DFT results

zinc blende Al0.83Sc0.17N with Gd on 12.5% of the cation sites, stress-free, one quasi-random Al34Sc8Gd6N48 cell / DFT (PBEsol) (remark: not checked against measurements) / energy relative to the wurtzite-type (B4) structure: 89.3 meV per formula unit
layered hexagonal phase of GaN with an erbium cation fraction of 25%, constrained to stay flat, unstressed, disorder represented by a single Ga₃₆Er₁₂N₄₈ quasirandom cell / HSE06 on r²SCAN+rVV10 geometries (remark: not checked against measurements) / energy relative to the wurtzite-type (B4) structure: 315.9 meV per formula unit
zinc blende Al0.83Sc0.17N with Ga on 16.7% of the cation sites, stress-free, one quasi-random Al32Sc8Ga8N48 cell / DFT-LDA (remark: not checked against measurements) / energy relative to the wurtzite-type (B4) structure: 62.0 meV per formula unit
Sc-doped rocksalt GaN with 25% of the cation sites substituted, unstressed, disorder represented by a single Ga₃₆Sc₁₂N₄₈ quasirandom cell / DFT-LDA (remark: the same calculation in r2SCAN+rVV10 missed its lab check) / energy relative to the wurtzite-type (B4) structure: 452.6 meV per formula unit
zinc blende ZnO with Mg on 25% of the cation sites, stress-free, one quasi-random Zn36Mg12O48 cell / HSE06 on r²SCAN+rVV10 geometries (remark: not checked against measurements) / energy relative to the wurtzite-type (B4) structure: 30.0 meV per formula unit
zinc blende Al0.67Sc0.33N with La on 12.5% of the cation sites, stress-free, one quasi-random Al26Sc16La6N48 cell / DFT (PBEsol) (remark: not checked against measurements) / energy relative to the wurtzite-type (B4) structure: 116.9 meV per formula unit
layered hexagonal (held flat) GaN with Sb on 4.17% of the cation sites, stress-free, one quasi-random Ga46Sb2N48 cell / r2SCAN meta-GGA (remark: not checked against measurements) / energy relative to the wurtzite-type (B4) structure: 487.4 meV per formula unit
layered hexagonal phase of Al₀.₇₅Sc₀.₂₅N with an indium cation fraction of 12.5%, constrained to stay flat, unstressed, disorder represented by a single Al₃₀Sc₁₂In₆N₄₈ quasirandom cell / r²SCAN+rVV10 (remark: not checked against measurements) / energy relative to the wurtzite-type (B4) structure: 155.4 meV per formula unit
Lu-doped rocksalt Ga₀.₇₅Sc₀.₂₅N with 2.08% of the cation sites substituted, unstressed, disorder represented by a single Ga₃₅Sc₁₂LuN₄₈ quasirandom cell / HSE06 on r²SCAN+rVV10 geometries (remark: the same calculation in r2SCAN+rVV10 missed its lab check) / energy relative to the wurtzite-type (B4) structure: 515.4 meV per formula unit
AlN:Sc (layered hexagonal, planarity enforced, 25% of all cation sites, alternate (0001) planes doped), σ = 0, Al₃₆Sc₁₂N₄₈ supercell / r2SCAN meta-GGA (remark: not checked against measurements) / energy relative to the wurtzite-type (B4) structure: 141.5 meV per formula unit
zb-GaN:Mg,Hf with Mg on 4.17% and Hf on 4.17% of cation sites, unstressed, disorder represented by a single Ga₄₄Mg₂Hf₂N₄₈ quasirandom cell / DFT-LDA (remark: not checked against measurements) / energy relative to the wurtzite-type (B4) structure: 24.5 meV per formula unit
Y-doped rocksalt GaN with 4.17% of the cation sites substituted, unstressed, disorder represented by a single Ga₄₆Y₂N₄₈ quasirandom cell / HSE06 on r²SCAN+rVV10 geometries (remark: the same calculation in r2SCAN+rVV10 missed its lab check) / energy relative to the wurtzite-type (B4) structure: 882.9 meV per formula unit
rock salt GaN with Sc on 41.7% of the cation sites, stress-free, one quasi-random Ga28Sc20N48 cell / HSE06 on r²SCAN+rVV10 geometries (remark: the same calculation in r2SCAN+rVV10 missed its lab check) / energy relative to the wurtzite-type (B4) structure: 296.6 meV per formula unit
cubic rocksalt (B1) GaN with calcium and titanium substituting 12.5% and 12.5% of the cations, respectively, unstressed, disorder represented by a single Ga₃₆Ca₆Ti₆N₄₈ quasirandom cell / HSE06 on r²SCAN+rVV10 geometries (remark: the same calculation in r2SCAN+rVV10 missed its lab check) / energy relative to the wurtzite-type (B4) structure: 562.0 meV per formula unit
layered hexagonal (held flat) AlN with Sc on 41.7% of the cation sites, with the dopants filling whole columns along c, stress-free, Al28Sc20N48 cell / DFT (PBEsol) (remark: not checked against measurements) / energy relative to the wurtzite-type (B4) structure: 38.3 meV per formula unit
vacancy-compensated Zr-doped GaN in the layered hexagonal phase, kept flat, with 18.8% Zr and 6.25% vacancies per cation site, unstressed, disorder represented by a single Ga₃₆Zr₉N₄₈ quasirandom cell / HSE06 on r²SCAN+rVV10 geometries (remark: not checked against measurements) / energy relative to the wurtzite-type (B4) structure: 280.8 meV per formula unit
zb-AlN:Ca,Ta with Ca on 33.3% and Ta on 16.7% of cation sites, unstressed, disorder represented by a single Al₂₄Ca₁₆Ta₈N₄₈ quasirandom cell / r²SCAN+rVV10 (remark: not checked against measurements) / energy relative to the wurtzite-type (B4) structure: 70.7 meV per formula unit
GaN in the zinc blende structure with beryllium occupying 2.08% of the cation sites and oxygen 2.08% of the anion sites, unstressed, disorder represented by a single Ga₄₇BeN₄₇O quasirandom cell / HSE06 on r²SCAN+rVV10 geometries (remark: not checked against measurements) / energy relative to the wurtzite-type (B4) structure: 18.7 meV per formula unit
zb-AlN:Zn,Hf with Zn on 4.17% and Hf on 4.17% of cation sites, unstressed, disorder represented by a single Al₄₄Zn₂Hf₂N₄₈ quasirandom cell / r²SCAN+rVV10 (remark: not checked against measurements) / energy relative to the wurtzite-type (B4) structure: 59.7 meV per formula unit
layered hexagonal phase of AlN with a dysprosium cation fraction of 16.7%, constrained to stay flat, unstressed, disorder represented by a single Al₄₀Dy₈N₄₈ quasirandom cell / r²SCAN+rVV10 (remark: not checked against measurements) / energy relative to the wurtzite-type (B4) structure: 250.6 meV per formula unit
(Be, O)-codoped rock-salt GaN with 8.33% of the cations replaced by Be and 8.33% of the anions by O, unstressed, disorder represented by a single Ga₄₄Be₄N₄₄O₄ quasirandom cell / r²SCAN+rVV10 (remark: this method missed its lab check) / energy relative to the wurtzite-type (B4) structure: 833.0 meV per formula unit
layered hexagonal (held flat) GaN with Zn on 12.5% of the cation sites and compensating vacancies on 4.17% of the N sites, stress-free, one quasi-random Ga42Zn6N46 cell / DFT-LDA (remark: not checked against measurements) / energy relative to the wurtzite-type (B4) structure: 410.5 meV per formula unit
magnesium-doped zinc blende ZnO, 33.3 at.% on the cation sublattice, unstressed, disorder represented by a single Zn₃₂Mg₁₆O₄₈ quasirandom cell / DFT-LDA (remark: not checked against measurements) / energy relative to the wurtzite-type (B4) structure: 23.8 meV per formula unit
zinc blende GaN with Mg on 12.5% of the cation sites and Si on 12.5% of the cation sites, stress-free, one quasi-random Ga36Mg6Si6N48 cell / r²SCAN+rVV10 (remark: not checked against measurements) / energy relative to the wurtzite-type (B4) structure: -17.5 meV per formula unit
layered hexagonal phase of AlN with a gallium cation fraction of 16.7%, constrained to stay flat, unstressed, disorder represented by a single Al₄₀Ga₈N₄₈ quasirandom cell / DFT (PBEsol) (remark: not checked against measurements) / energy relative to the wurtzite-type (B4) structure: 256.5 meV per formula unit
zinc blende AlN with Mg on 4.17% of the cation sites and V on 2.08% of the cation sites, stress-free, one quasi-random Al45Mg2VN48 cell / r2SCAN meta-GGA (remark: not checked against measurements) / energy relative to the wurtzite-type (B4) structure: 60.0 meV per formula unit
Lu-doped rocksalt Ga₀.₇₅Sc₀.₂₅N with 12.5% of the cation sites substituted, unstressed, disorder represented by a single Ga₃₀Sc₁₂Lu₆N₄₈ quasirandom cell / r²SCAN+rVV10 (remark: this method missed its lab check) / energy relative to the wurtzite-type (B4) structure: 332.5 meV per formula unit
zinc blende GaN with Ge on 12.5% of the cation sites and compensating vacancies on 4.17% of the cation sites, stress-free, one quasi-random Ga40Ge6N48 cell / HSE06 on r²SCAN+rVV10 geometries (remark: not checked against measurements) / energy relative to the wurtzite-type (B4) structure: 23.4 meV per formula unit
rock salt Al0.75Sc0.25N with Gd on 16.7% of the cation sites, stress-free, one quasi-random Al28Sc12Gd8N48 cell / r2SCAN meta-GGA (remark: the same calculation in r2SCAN+rVV10 missed its lab check) / energy relative to the wurtzite-type (B4) structure: 235.9 meV per formula unit
zinc blende AlN with Zn on 16.7% of the cation sites and Ta on 8.33% of the cation sites, stress-free, one quasi-random Al36Zn8Ta4N48 cell / DFT (PBEsol) (remark: not checked against measurements) / energy relative to the wurtzite-type (B4) structure: 82.2 meV per formula unit
scandium-doped zinc blende GaN, 29.2 at.% on the cation sublattice, unstressed, disorder represented by a single Ga₃₄Sc₁₄N₄₈ quasirandom cell / r²SCAN+rVV10 (remark: not checked against measurements) / energy relative to the wurtzite-type (B4) structure: 56.4 meV per formula unit
rock salt Al0.75Sc0.25N with Si on 18.8% of the cation sites and compensating vacancies on 6.25% of the cation sites, stress-free, one quasi-random Al24Sc12Si9N48 cell / HSE06 on r²SCAN+rVV10 geometries (remark: the same calculation in r2SCAN+rVV10 missed its lab check) / energy relative to the wurtzite-type (B4) structure: 219.2 meV per formula unit